At the rev-vdW-DF2 level, rhombohedral MgY₂Te₄ (space group R3̄m) shows a bulk modulus K of 30 GPa.

At the DFT (r2SCAN) level, trigonal Y₃PtLi₂ (space group P3̄m1) shows a cell volume per atom of 22.8 Å3/atom.